Simulation summary

| crystal | space group | method | formation energy [eV/atom] |
|---|---|---|---|
| MgHfPtZn intermetallic | P-42m, No. 111 | r²SCAN | -0.7 |